| Compound | System | Theory | Wiberg bond index between Mo and the ligand alcohol O | Ligand carboxyl O–Mo Wiberg bond order | Smallest Mo–O(water) Wiberg bond index (WBI) | Maximum Mo–OH₂ Wiberg bond index |
|---|---|---|---|---|---|---|
| [Mo(C$_{6}$H$_{5}$O$_{7}$)(H$_{2}$O)$_{3}$] in water | octahedral, quartet, ligand bound by 1 alcohol O and 2 carboxyl O, protonated at carboxyl O; ligand, in any protonation state: citrate | ωB97M-V/SMD//B3LYP-D4 with no outer waters | 0.57 | 0.47 | 0.28 | 0.30 |